First-principles data

CaCN2 (R-3m) by r2SCAN -> BTE-calculated LTC along the a axis at 300 K using r2SCAN 15.57 W/mK, lattice thermal conductivity along the b axis at 300 K (BTE, r2SCAN) 15.57 W/mK, c-axis κ_lat at 300 K from first-principles Boltzmann transport (r²SCAN) 16.11 W/mK, thermal-conductivity-weighted median phonon mean free path at 300 K from r2SCAN BTE calculations 23.8 nm, isotopically pure average lattice thermal conductivity at 300 K (r2SCAN, BTE) 15.96 W/mK, relative weight of four-phonon processes in the scattering of heat-conducting phonons at 300 K (r2SCAN Boltzmann transport) 39.3 %
CuKS4Y2 (Cmcm) by r2SCAN -> BTE-calculated LTC along the a axis at 300 K using r2SCAN 4.43 W/mK, lattice thermal conductivity along the b axis at 300 K (BTE, r2SCAN) 2.40 W/mK, c-axis κ_lat at 300 K from first-principles Boltzmann transport (r²SCAN) 2.73 W/mK, thermal-conductivity-weighted median phonon mean free path at 300 K from r2SCAN BTE calculations 34.7 nm, isotopically pure average lattice thermal conductivity at 300 K (r2SCAN, BTE) 3.20 W/mK, relative weight of four-phonon processes in the scattering of heat-conducting phonons at 300 K (r2SCAN Boltzmann transport) 12.7 %
Tl2HgSnTe4 (I-42m) by r²SCAN+rVV10 -> BTE-calculated LTC along the a axis at 300 K using r2SCAN 0.24 W/mK, lattice thermal conductivity along the b axis at 300 K (BTE, r2SCAN) 0.24 W/mK, c-axis κ_lat at 300 K from first-principles Boltzmann transport (r²SCAN) 0.43 W/mK, thermal-conductivity-weighted median phonon mean free path at 300 K from r2SCAN BTE calculations 9.3 nm, isotopically pure average lattice thermal conductivity at 300 K (r2SCAN, BTE) 0.30 W/mK, relative weight of four-phonon processes in the scattering of heat-conducting phonons at 300 K (r2SCAN Boltzmann transport) 28.0 %
CuNbO3 (C2/m) by r2SCAN -> BTE-calculated LTC along the a axis at 300 K using r2SCAN 1.86 W/mK, lattice thermal conductivity along the b axis at 300 K (BTE, r2SCAN) 1.37 W/mK, c-axis κ_lat at 300 K from first-principles Boltzmann transport (r²SCAN) 1.78 W/mK, thermal-conductivity-weighted median phonon mean free path at 300 K from r2SCAN BTE calculations 11.9 nm, isotopically pure average lattice thermal conductivity at 300 K (r2SCAN, BTE) 1.67 W/mK, relative weight of four-phonon processes in the scattering of heat-conducting phonons at 300 K (r2SCAN Boltzmann transport) 22.9 %
CaCdSSe (P3m1) by r2SCAN -> BTE-calculated LTC along the a axis at 300 K using r2SCAN 4.30 W/mK, lattice thermal conductivity along the b axis at 300 K (BTE, r2SCAN) 4.30 W/mK, c-axis κ_lat at 300 K from first-principles Boltzmann transport (r²SCAN) 2.62 W/mK, thermal-conductivity-weighted median phonon mean free path at 300 K from r2SCAN BTE calculations 17.5 nm, isotopically pure average lattice thermal conductivity at 300 K (r2SCAN, BTE) 3.78 W/mK, relative weight of four-phonon processes in the scattering of heat-conducting phonons at 300 K (r2SCAN Boltzmann transport) 13.3 %
ilmenite CdO3Ti (R-3) by r2SCAN -> BTE-calculated LTC along the a axis at 300 K using r2SCAN 6.47 W/mK, lattice thermal conductivity along the b axis at 300 K (BTE, r2SCAN) 6.47 W/mK, c-axis κ_lat at 300 K from first-principles Boltzmann transport (r²SCAN) 5.57 W/mK, thermal-conductivity-weighted median phonon mean free path at 300 K from r2SCAN BTE calculations 57.1 nm, isotopically pure average lattice thermal conductivity at 300 K (r2SCAN, BTE) 6.23 W/mK, relative weight of four-phonon processes in the scattering of heat-conducting phonons at 300 K (r2SCAN Boltzmann transport) 7.7 %
MgCdTe2 (P-4m2) by r²SCAN+rVV10 -> BTE-calculated LTC along the a axis at 300 K using r2SCAN 5.51 W/mK, lattice thermal conductivity along the b axis at 300 K (BTE, r2SCAN) 5.51 W/mK, c-axis κ_lat at 300 K from first-principles Boltzmann transport (r²SCAN) 4.85 W/mK, thermal-conductivity-weighted median phonon mean free path at 300 K from r2SCAN BTE calculations 110.6 nm, isotopically pure average lattice thermal conductivity at 300 K (r2SCAN, BTE) 5.40 W/mK, relative weight of four-phonon processes in the scattering of heat-conducting phonons at 300 K (r2SCAN Boltzmann transport) 24.0 %
Cd2Si2As3P (C2) by r2SCAN -> BTE-calculated LTC along the a axis at 300 K using r2SCAN 7.75 W/mK, lattice thermal conductivity along the b axis at 300 K (BTE, r2SCAN) 8.38 W/mK, c-axis κ_lat at 300 K from first-principles Boltzmann transport (r²SCAN) 9.06 W/mK, thermal-conductivity-weighted median phonon mean free path at 300 K from r2SCAN BTE calculations 301.8 nm, isotopically pure average lattice thermal conductivity at 300 K (r2SCAN, BTE) 8.57 W/mK, relative weight of four-phonon processes in the scattering of heat-conducting phonons at 300 K (r2SCAN Boltzmann transport) 13.6 %
zinc-blende CdTe by r2SCAN -> BTE-calculated LTC along the a axis at 300 K using r2SCAN 6.04 W/mK, lattice thermal conductivity along the b axis at 300 K (BTE, r2SCAN) 6.04 W/mK, c-axis κ_lat at 300 K from first-principles Boltzmann transport (r²SCAN) 6.04 W/mK, thermal-conductivity-weighted median phonon mean free path at 300 K from r2SCAN BTE calculations 185.0 nm, isotopically pure average lattice thermal conductivity at 300 K (r2SCAN, BTE) 6.16 W/mK, relative weight of four-phonon processes in the scattering of heat-conducting phonons at 300 K (r2SCAN Boltzmann transport) 30.6 % [experiment: thermal conductivity = 6.28 W/(m K) (lattice part), thermal conductivity = 0.06 W/(cm K) (300 K)]
PdTeCl2 (P-1) by r²SCAN+rVV10 -> BTE-calculated LTC along the a axis at 300 K using r2SCAN 2.44 W/mK, lattice thermal conductivity along the b axis at 300 K (BTE, r2SCAN) 2.96 W/mK, c-axis κ_lat at 300 K from first-principles Boltzmann transport (r²SCAN) 1.13 W/mK, thermal-conductivity-weighted median phonon mean free path at 300 K from r2SCAN BTE calculations 16.1 nm, isotopically pure average lattice thermal conductivity at 300 K (r2SCAN, BTE) 2.18 W/mK, relative weight of four-phonon processes in the scattering of heat-conducting phonons at 300 K (r2SCAN Boltzmann transport) 9.0 %
Si2Te (Cmcm) by r²SCAN+rVV10 (remark: without scattering by electrons) -> BTE-calculated LTC along the a axis at 300 K using r2SCAN 25.42 W/mK, lattice thermal conductivity along the b axis at 300 K (BTE, r2SCAN) 1.27 W/mK, c-axis κ_lat at 300 K from first-principles Boltzmann transport (r²SCAN) 17.40 W/mK, isotopically pure average lattice thermal conductivity at 300 K (r2SCAN, BTE) 15.94 W/mK, phonon thermal conductivity κ_ph in the direction where it is highest, from the Boltzmann equation with r2SCAN at 300 K 25.42 W/mK
AlMnSi (I4mm) by r2SCAN -> BTE-calculated LTC along the a axis at 300 K using r2SCAN 37.36 W/mK, lattice thermal conductivity along the b axis at 300 K (BTE, r2SCAN) 37.36 W/mK, c-axis κ_lat at 300 K from first-principles Boltzmann transport (r²SCAN) 32.18 W/mK, thermal-conductivity-weighted median phonon mean free path at 300 K from r2SCAN BTE calculations 29.3 nm, isotopically pure average lattice thermal conductivity at 300 K (r2SCAN, BTE) 36.08 W/mK, relative weight of four-phonon processes in the scattering of heat-conducting phonons at 300 K (r2SCAN Boltzmann transport) 5.3 %
Cu3PS2Te2 (Pmn2_1) by r2SCAN (remark: without scattering by electrons) -> BTE-calculated LTC along the a axis at 300 K using r2SCAN 1.41 W/mK, lattice thermal conductivity along the b axis at 300 K (BTE, r2SCAN) 1.27 W/mK, c-axis κ_lat at 300 K from first-principles Boltzmann transport (r²SCAN) 1.45 W/mK, isotopically pure average lattice thermal conductivity at 300 K (r2SCAN, BTE) 1.38 W/mK, phonon thermal conductivity κ_ph in the direction where it is highest, from the Boltzmann equation with r2SCAN at 300 K 1.45 W/mK
stannite Cu2GeHgTe4 (I-42m) by r²SCAN+rVV10 (remark: without scattering by electrons) -> BTE-calculated LTC along the a axis at 300 K using r2SCAN 2.94 W/mK, lattice thermal conductivity along the b axis at 300 K (BTE, r2SCAN) 2.94 W/mK, c-axis κ_lat at 300 K from first-principles Boltzmann transport (r²SCAN) 2.20 W/mK, isotopically pure average lattice thermal conductivity at 300 K (r2SCAN, BTE) 2.72 W/mK, phonon thermal conductivity κ_ph in the direction where it is highest, from the Boltzmann equation with r2SCAN at 300 K 2.94 W/mK
GeTeS (P21/c) by r²SCAN+rVV10 -> BTE-calculated LTC along the a axis at 300 K using r2SCAN 1.24 W/mK, lattice thermal conductivity along the b axis at 300 K (BTE, r2SCAN) 1.98 W/mK, c-axis κ_lat at 300 K from first-principles Boltzmann transport (r²SCAN) 3.12 W/mK, thermal-conductivity-weighted median phonon mean free path at 300 K from r2SCAN BTE calculations 33.3 nm, isotopically pure average lattice thermal conductivity at 300 K (r2SCAN, BTE) 2.17 W/mK, relative weight of four-phonon processes in the scattering of heat-conducting phonons at 300 K (r2SCAN Boltzmann transport) 10.5 %
AlPSi (R3m) by r2SCAN -> BTE-calculated LTC along the a axis at 300 K using r2SCAN 90.15 W/mK, lattice thermal conductivity along the b axis at 300 K (BTE, r2SCAN) 90.15 W/mK, c-axis κ_lat at 300 K from first-principles Boltzmann transport (r²SCAN) 68.78 W/mK, thermal-conductivity-weighted median phonon mean free path at 300 K from r2SCAN BTE calculations 225.3 nm, isotopically pure average lattice thermal conductivity at 300 K (r2SCAN, BTE) 84.32 W/mK, relative weight of four-phonon processes in the scattering of heat-conducting phonons at 300 K (r2SCAN Boltzmann transport) 7.4 %